We ran transition-state theory on rev-vdW-DF2//r2SCAN+rVV10 on the reaction [C4H12NSi]* + Ru(acac)2(CO)2 → [C4H12NSi]Ru(acac)2(CO)* + CO (Ru(acac)2(CO)2 = bis(acetylacetonato)dicarbonylruthenium) at a full inhibitor layer of bis(dimethylamino)dimethylsilane (bound by SiMe2(NMe2)2 + H* → SiC4H12N* + C2H7N; 2.1 per nm²) on amorphous SiO2 with 4.1 OH per nm² (1.45 nm² cell, gas at 10 Pa) (remark: not checked against measurements; one patch of a glass that a learned potential made; the slab has a lower form; with estimated vibrations) and found that its Arrhenius activation energy of the reaction from the adsorbed state at 250 °C is 2.26 eV, its log10 of the first-order rate constant for reaction of the adsorbed species, in s⁻¹, at 250 °C is -10.8, its log10(k$_{rev}$/s⁻¹) at 250 °C is 0.7 and its log10 of the reaction probability at 250 °C is -23.4.